## Al [Fm-3m], Si impurity on the (111) surface, close-packed B step (triangular riser) of the non-reconstructed (332) vicinal face, 13.1 Å terrace width, Si line density 1 per 8.5 Å of step
GGA-PBEsol results
remark: the same calculation in r2SCAN+rVV10 missed its lab check; sensitive to the k-mesh
step binding energy (most stable step site vs. most stable terrace site, positive if the step is favored): 0.25 eV
ΔE_step per unit step length (Si, terrace → step): -30 meV/Å
log10 of the step-to-terrace site occupancy ratio (most stable site of each, dilute Boltzmann estimate at 25 °C): 4.3
log10 of the step-to-terrace site occupancy ratio (most stable site of each, dilute Boltzmann estimate at 200 °C): 2.7
log10 of the step-to-terrace site occupancy ratio (most stable site of each, dilute Boltzmann estimate at 400 °C): 1.9